Simulation summary

Within hybrid DFT (HSE06), the Zr vacancy in tetragonal Ba4Zr3O10 (I4/mmm) (Wyckoff position 4e at (0, 0, 0.14)) is found to have a transition level ε(0/2-) measured from the VBM of 1.36 eV, a transition level ε(0/2-) measured down from the CBM of 3.33 eV, a transition level ε(2-/4-) measured from the VBM of 1.82 eV and a transition level ε(2-/4-) measured down from the CBM of 2.86 eV.